{"compound": "Ca2NI", "space_group": "P63/mmc", "method": "r2SCAN shifted to the HSE06 gap", "lowest photon energy with direct absorption coefficient α_dir ≥ 1 μm⁻¹ [eV]": 3.45, "calculated absorption onset relative to the band gap [eV]": 0.04, "lowest photon energy with direct absorption coefficient α_dir ≥ 10 μm⁻¹ [eV]": 3.72, "absorption coefficient at 589 nm from direct transitions [per μm]": 0.00, "photovoltaic efficiency limit of a 0.5 μm film from direct optical transitions [%]": 1.4}